Computed values

ZrMo₃N₄ (P-3m1, #164) was studied in SevenNet-0 (machine-learned potential), where its frequency of the lowest Γ-point optical mode (negative values denote imaginary frequencies) equals 73.71 cm-1. Within DFT-PBEsol, GaAlP₂ (R3m, #160) (+1.2% (0001) biaxial strain) is found to have a frequency of the lowest Γ-point optical mode (negative values denote imaginary frequencies) of 90.68 cm-1. Within DFT (LDA), InGa₄N₅ (R3m, #160) is found to have a frequency of the lowest Γ-point optical mode (negative values denote imaginary frequencies) of 66.86 cm-1. Within WC, strontium subnitride (R-3m, #166) (+2.4% [0001] uniaxial strain, lateral dimensions fixed) is found to have a frequency of the lowest Γ-point optical mode (negative values denote imaginary frequencies) of 106.0 cm-1.